Calculated properties

* adsorbate-free Rh(111), reaction Ni(CO)4 → Ni(CO)3* + CO* (dissociative adsorption), in-plane supercell area 0.99 nm²: r2SCAN+rVV10 (remark: r2SCAN+rVV10's magnetism here may be an artefact) zero-point correction to the adsorption energy before reaction -0.02 eV, zero-point correction to the reaction energy (from the separated reactants to the product) -0.02 eV
* In-substituted wurtzite Ga0.75Sc0.25N (12.5% cation-site substitution), stress-free, Ga30Sc12In6N48 SQS supercell, one configuration: DFT-HSE06 (remark: not checked against measurements) longitudinal sound speed along c at open circuit 7.09 km/s
* tungsten substituting for molybdenum in a free-standing 2H Janus MoSSe single layer: r2SCAN+rVV10 most stable charge with Fermi level in mid gap 0.00 e
* gas-phase dissociative ionization e⁻ + SiMe3(NHtBu) → SiMe3 + NHtBu⁺ (rearranged) + 2 e⁻: B2GP-PLYP-D3(BJ)//ωB97X-D3(BJ) (remark: not checked against measurements) thermochemical threshold energy at 0 K 9.26 eV